| compound | symmetry | case | functional | remark | lattice thermal conductivity κL at 300 K in the mass-only approximation for defect scattering [W m⁻¹ K⁻¹] | κ_lat at 300 K with the defect modeled as a pure force-constant perturbation [W m⁻¹ K⁻¹] |
|---|---|---|---|---|---|---|
| 4H-carborundum | P6_3mc, hexagonal | Fe_C defect, 4H, C k site, neutral charge state, off-site Fe (interstitial–vacancy-like), defect concentration 1×10²⁰ cm⁻³, directionally averaged | PBEsol (partly with r2SCAN force constants) + T-matrix and Boltzmann transport | the same calculation in r2SCAN missed its lab check; from a small supercell, whose images affect the defect strongly | 229 | 173 |